Calculated properties

Crystal; Theory; Remark; Reaction energy E_rxn, non-interacting separate adsorbates [eV]
H transfer to the surface, SiHOC(CH3)(CHC(CH3)(O))* → SiOC(CH3)(CHC(CH3)(O))* + H*, on Ru(0001); rev-vdW-DF2; not checked against measurements; -0.18